Relaxed structures from a DFT study of the gas-phase ligand exchange Sc(Me-amd)3 + AlH3 → ScH(Me-amd)2 + AlH2(Me-amd); Me-amd: N,N'-dimethylacetamidinate

They can include metastable forms and fragments. Learned potentials proposed many of the starting structures.

A free molecule (12 C, 27 H, 6 N and 1 Sc atoms, singlet), relaxed in ωB97X-D3(BJ):
46
pbc="F F F"
Sc 0.021 0.292 -0.125
C -0.421 3.175 1.661
H -1.302 3.814 1.857
H 0.2 3.694 0.917
H 0.168 3.12 2.596
N -0.784 1.877 1.141
C -1.408 0.977 1.895
C -1.833 1.269 3.314
H -2.606 0.573 3.661
H -0.961 1.176 3.982
H -2.212 2.296 3.406
N -1.557 -0.209 1.314
C -2.084 -1.346 2.03
H -3.151 -1.225 2.299
H -1.53 -1.577 2.96
H -2.015 -2.234 1.383
C 2.78 1.64 -1.626
H 3.167 0.929 -2.38
H 2.109 2.334 -2.153
H 3.635 2.233 -1.249
N 2.04 0.997 -0.565
C 2.558 0.015 0.164
C 3.972 -0.49 0.008
H 3.958 -1.448 -0.536
H 4.605 0.214 -0.545
H 4.424 -0.678 0.992
N 1.699 -0.542 1.014
C 2.059 -1.711 1.78
H 2.857 -1.506 2.52
H 1.178 -2.054 2.342
H 2.4 -2.559 1.155
C -0.362 -2.863 -1.419
H 0.347 -3.236 -0.665
H -0.087 -3.33 -2.384
H -1.365 -3.243 -1.142
N -0.286 -1.421 -1.457
C -1.132 -0.703 -2.19
C -2.174 -1.336 -3.08
H -1.788 -2.251 -3.549
H -2.511 -0.648 -3.866
H -3.05 -1.615 -2.472
N -1.024 0.609 -2.014
C -1.947 1.54 -2.623
H -1.742 2.547 -2.231
H -1.837 1.588 -3.723
H -3.006 1.314 -2.398

A free molecule (8 C, 19 H, 4 N and 1 Sc atoms, singlet), relaxed in ωB97X-D3(BJ):
32
pbc="F F F"
Sc 0.091 0.626 0.497
C 1.629 -1.983 2.153
H 1.883 -2.974 1.735
H 0.709 -2.107 2.743
H 2.43 -1.692 2.856
N 1.391 -0.992 1.127
C 2.327 -0.617 0.261
C 3.729 -1.174 0.236
H 3.874 -1.977 0.967
H 4.449 -0.368 0.447
H 3.96 -1.561 -0.768
N 1.935 0.324 -0.596
C 2.839 0.87 -1.582
H 3.724 1.357 -1.132
H 2.309 1.635 -2.169
H 3.203 0.106 -2.293
C -2.8 -0.903 1.608
H -2.201 -1.389 2.393
H -3.354 -1.701 1.082
H -3.537 -0.254 2.117
N -1.913 -0.17 0.734
C -2.348 0.526 -0.312
C -3.799 0.635 -0.712
H -4.114 1.689 -0.675
H -3.925 0.294 -1.751
H -4.458 0.046 -0.064
N -1.388 1.148 -0.994
C -1.69 1.966 -2.145
H -2.349 2.821 -1.904
H -0.753 2.379 -2.547
H -2.171 1.393 -2.96
H 0.317 2.047 1.649

An intermediate (1 Al, 12 C, 30 H, 6 N and 1 Sc atoms, singlet), relaxed in ωB97X-D3(BJ):
50
pbc="F F F"
Sc -0.201 0.553 0.181
C -1.922 -1.863 1.939
H -1.314 -2.279 2.767
H -1.812 -2.538 1.079
H -2.981 -1.909 2.255
N -1.517 -0.536 1.548
C -1.554 0.484 2.399
C -2.041 0.329 3.82
H -2.082 1.285 4.353
H -3.043 -0.126 3.825
H -1.374 -0.354 4.37
N -1.089 1.61 1.881
C -0.96 2.828 2.649
H -0.324 2.709 3.545
H -1.938 3.228 2.975
H -0.486 3.591 2.015
C 2.206 0.034 -2.389
H 1.732 -0.928 -2.637
H 1.751 0.808 -3.02
H 3.279 -0.017 -2.644
N 1.986 0.397 -0.993
C 2.214 -0.532 -0.029
C 3.019 -1.768 -0.325
H 2.396 -2.468 -0.903
H 3.901 -1.524 -0.932
H 3.341 -2.27 0.595
N 1.62 -0.285 1.105
C 1.797 -1.115 2.279
H 2.853 -1.168 2.594
H 1.225 -0.672 3.106
H 1.424 -2.143 2.127
C -0.734 -2.458 -1.59
H -0.247 -3.018 -0.776
H -0.239 -2.761 -2.534
H -1.781 -2.815 -1.644
N -0.628 -1.046 -1.325
C -1.093 -0.148 -2.179
C -1.669 -0.535 -3.52
H -0.882 -0.989 -4.144
H -2.087 0.324 -4.057
H -2.458 -1.291 -3.391
N -0.991 1.107 -1.75
C -1.33 2.252 -2.563
H -1.082 3.164 -2.002
H -0.757 2.289 -3.507
H -2.407 2.298 -2.813
Al 2.124 2.274 -0.527
H 2.166 3.061 -1.922
H 0.663 2.449 0.194
H 3.324 2.484 0.511

An intermediate (1 Al, 12 C, 30 H, 6 N and 1 Sc atoms, singlet), relaxed in ωB97X-D3(BJ):
50
pbc="F F F"
Sc 0.008 -0.436 -0.082
C -0.391 2.583 1.372
H -1.465 2.794 1.218
H 0.148 3.052 0.535
H -0.072 3.102 2.295
N -0.086 1.169 1.394
C -0.736 0.351 2.223
C -1.706 0.857 3.263
H -1.843 0.133 4.076
H -1.37 1.812 3.688
H -2.686 1.025 2.788
N -0.525 -0.935 1.991
C -1.289 -1.96 2.665
H -2.374 -1.892 2.461
H -1.147 -1.946 3.761
H -0.952 -2.947 2.312
C 2.277 1.886 -1.46
H 3.34 2.04 -1.714
H 1.692 2.091 -2.364
H 1.995 2.621 -0.69
N 2.005 0.517 -1.033
C 2.582 0.056 0.122
C 3.639 0.855 0.829
H 4.391 1.228 0.121
H 3.159 1.724 1.308
H 4.138 0.265 1.606
N 2.07 -1.055 0.548
C 2.537 -1.708 1.754
H 2.375 -1.083 2.648
H 1.967 -2.636 1.895
H 3.605 -1.974 1.687
C -2.5 -2.607 -0.846
H -2.231 -3.207 0.036
H -2.161 -3.167 -1.738
H -3.604 -2.558 -0.876
N -1.89 -1.302 -0.728
C -1.986 -0.4 -1.7
C -2.818 -0.6 -2.941
H -2.154 -0.935 -3.755
H -3.285 0.341 -3.261
H -3.6 -1.356 -2.798
N -1.212 0.665 -1.525
C -1.172 1.735 -2.495
H -0.586 2.569 -2.083
H -0.7 1.434 -3.448
H -2.176 2.136 -2.722
Al 1.796 -0.853 -2.403
H 1.379 -0.073 -3.742
H 0.513 -1.64 -1.747
H 3.103 -1.772 -2.444
